With DFT-HSE06, we obtain for SrW2S6 (space group C2/m) a calculated Eg of 1.3 eV.

Calculations on manganese hexafluorotitanate (space group No. 2) (biaxially strained by -3% in the (010) plane, cell otherwise fixed) with GW (G0W0 from r2SCAN) yield a calculated Eg of 4.3 eV.

Calculations on CoNi₅In₂ (space group No. 139) with DFT-PBEsol yield a bulk modulus B of 178 GPa.

Calculations on PtNb₂S₆ (space group No. 12) (+2.4% equibiaxial strain in (001)) with r2SCAN+D3(BJ) yield a mean atomic volume of 20 Å³ per atom.